Calculated properties

According to optB86b-vdW on r²SCAN geometries, Li dissolved in ScAl intermetallic in Pm-3m (element-rich limits at μi = μi(pure element) or where a vacancy formation energy reaches zero, other compounds neglected) (remark: the same calculation in r2SCAN missed its lab check; this route is in doubt) has an equilibrium activation energy of diffusion by Sc vacancies, from its most stable site (Sc-rich) of 3.69 eV, an equilibrium activation energy of diffusion by Al vacancies, from its most stable site (Sc-rich) of 3.20 eV, an equilibrium activation energy of diffusion by Sc vacancies, from its most stable site (Al-rich) of 1.84 eV and an equilibrium activation energy of diffusion by Al vacancies, from its most stable site (Al-rich) of 5.16 eV.